Sn3Sc5 [P6_3/mcm, #193], neutral V_Sc defect (15-fold site), supercell size: 32 atoms, chemical potential limit: Sn-rich; HSE (remark: doubtful: it includes the strain energy of another functional's geometry); E_form: 1.8 eV
In3GaAl3As7 [Imm2], neutral As vacancy (site 6 of 7), 28-atom cell, from the pure elements; r²SCAN (remark: doubtful: it includes the strain energy of another functional's geometry); E_form: 3.3 eV
Zn3Au4MgBa2 [P-4m2, #115], neutral V_Ba defect, vs. pure elements, 30 atoms/cell; PET-OMAD-S (machine-learned potential); E_form: 2.7 eV
AlRh2Mg2 [P4/mbm, #127], neutral Rh_Al defect, vs. pure elements, 40 atoms/cell; optB86b-vdW (remark: doubtful: it includes the strain energy of another functional's geometry); E_form: 2.4 eV
VTi2WC4 [R-3m, #166], neutral vanadium-on-W antisite defect, vs. pure elements, 32 atoms/cell; DFT-LDA (remark: doubtful: it includes the strain energy of another functional's geometry); E_form: -0.9 eV
Mg2ScPd3 [P4/mmm], neutral H interstitial, 24-atom cell, from the pure elements; GGA-PBEsol; E_form: -0.3 eV
Pt5Se9Te [P1, #1], neutral V_Pt defect (site 2 of 5), vs. pure elements, 30 atoms/cell; r²SCAN (remark: doubtful: it includes the strain energy of another functional's geometry); E_form: 3.0 eV
FeNaGe2O6 pyroxene, neutral V_Fe defect, vs. pure elements, 40 atoms/cell; HSE (remark: not the ground state; doubtful: it includes the strain energy of another functional's geometry); E_form: 10.2 eV
Ga2Fe6B [P31m, #157], neutral Fe_Ga defect, vs. pure elements, 27 atoms/cell; BEEF-vdW (remark: doubtful: it includes the strain energy of another functional's geometry); E_form: 1.0 eV
Al2GaAs2Sb [P1, #1], neutral Ga_As defect (site 2 of 4), vs. pure elements, 48 atoms/cell; r2SCAN+D4 (remark: doubtful); E_form: 2.6 eV
TiNb2Ta3C6 [P1, #1], neutral V_C defect (site 1 of 6), vs. pure elements, 24 atoms/cell; HSE (remark: doubtful: it includes the strain energy of another functional's geometry); E_form: 0.4 eV
HfY2MgO6 [R3, #146], neutral V_Y defect (site 2 of 2), vs. pure elements, 40 atoms/cell; r2SCAN+D3(BJ)-ATM (remark: doubtful: it includes the strain energy of another functional's geometry); E_form: 13.6 eV
SnGe3Si6 [Imm2, #44], neutral O_i defect, vs. pure elements, 30 atoms/cell; r²SCAN; E_form: -3.1 eV
Hf3Zr7Ga3Sb3 [P-62m], neutral Hf-on-Zr antisite (15-fold site), 32-atom cell, from the pure elements; r²SCAN; E_form: 0.3 eV
AgYMg2 [F-43m, #216], neutral V_Ag defect, vs. pure elements, 32 atoms/cell; PET-OMat-S (machine-learned potential); E_form: 1.6 eV
MnNa2SiSe4 [P-4, #81], neutral Mn_Na defect (site 3 of 3), vs. pure elements, 32 atoms/cell; GGA-PBEsol; E_form: 2.8 eV
LaIr2GeP [P4/nmm], neutral P-on-Ir antisite (4-fold site), 30-atom cell, from the pure elements; PET-OMat-S (machine-learned potential); E_form: 1.2 eV
GaNi2Ti [P4/mmm, #123], neutral Ga_Ni defect, vs. pure elements, 32 atoms/cell; r²SCAN; E_form: 0.8 eV
In7As6Sb [P1], neutral As vacancy (site 3 of 6), 28-atom cell, from the pure elements; GGA-PBEsol; E_form: 2.3 eV
Pt2Sn2S7Te [Cm, #8], neutral Pt_S defect (site 5 of 5), vs. pure elements, 24 atoms/cell; SCAN (remark: doubtful: it includes the strain energy of another functional's geometry); E_form: 1.8 eV
Sn2Sc5Sb [I4/mcm, #140], neutral H_i defect, vs. pure elements, 32 atoms/cell; r²SCAN; E_form: -1.1 eV
BaSrTl2I6 [R3], neutral Sr-on-Tl antisite (site 2 of 2), 30-atom cell, from the pure elements; GGA-PBEsol; E_form: -1.1 eV
Cd6S5Se [Pmmm, #47], neutral Cd_i defect, vs. pure elements, 24 atoms/cell; WC (remark: doubtful: it includes the strain energy of another functional's geometry); E_form: 1.5 eV
ZnSc6Se5 [C2/m, #12], neutral V_Se defect (site 1 of 3), vs. pure elements, 36 atoms/cell; vdW-DF2 (remark: doubtful: it includes the strain energy of another functional's geometry); E_form: 3.7 eV